First-principles data

Calculations on amorphous 38.6SnO₂-17In₂O₃-29.2GeO₂-15.2SiO₂ (mol%) with r2SCAN with HSE06's shift (remark: a learned potential made the glass) yield a n at 633 nm of 1.919.
With r2SCAN with HSE06's shift, we obtain for amorphous Ge11In7S76Te6 (remark: a learned potential made the glass; this method failed a lab check: Tauc gap, between like materials) a theoretical Tauc gap energy ET of 1.85 eV.
Calculations on amorphous 56.2SnO₂-25.8SiO₂-12.4Al₂O₃-5.6ZrO₂ (mol%) with r2SCAN+rVV10 (remark: a learned potential made the glass) yield a density ρ of 4.872 g/cm3, a tensile modulus of 112 GPa, an average cation coordination of 5.15, a bond length averaged over all bonds of 1.940 Å and an energy of formation ΔEf of -2.37 eV/atom.
With r2SCAN with HSE06's shift, we obtain for amorphous As30Sb20S26Se24 (remark: a learned potential made the glass) a n at 1550 nm of 2.997.
With r2SCAN with HSE06's shift, we obtain for amorphous 31.8SiO₂-2.6Al₂O₃-65.6TeO₂ (mol%) (remark: a learned potential made the glass) a theoretical Tauc gap energy ET of 3.65 eV and a n at 633 nm of 1.968.
With r2SCAN with HSE06's shift, we obtain for amorphous Sb₄₉Ge₈S₂₆Se₁₇ (remark: a learned potential made the glass) a n at 1550 nm of 4.075.
Calculations on amorphous Sb₂₁Ge₉Se₇₀ with r2SCAN with HSE06's shift (remark: a learned potential made the glass) yield a n at 1550 nm of 2.888.
Calculations on amorphous 36Al₂O₃-52.9HfO₂-11Y₂O₃ (mol%) with r2SCAN+rVV10 (remark: a learned potential made the glass) yield a density ρ of 6.057 g/cm3, a tensile modulus of 139 GPa, an average cation coordination of 5.43, a bond length averaged over all bonds of 2.020 Å and an energy of formation ΔEf of -3.51 eV/atom.